First-principles data

r²SCAN predicts that monoclinic GaInCu₂SeS₃ (space group #8) has a mean bond length at the S site for 4-fold coordination of 2.349 Å and a mean bond length at the Se site for 4-fold coordination of 2.471 Å.